DFT results

## SrSnO3 (No. 74), Re-on-Sr substitution (ReSr), 1 in 8
optB88-vdW results
remark: doubtful: it includes the strain energy of another functional's geometry
ΔE_sub: 8.83 eV

## In5P3As2 (No. 12)
r²SCAN-L results
electronic DOS in a window of about ±0.4 eV centered on the Fermi energy: 0.476 states/eV per atom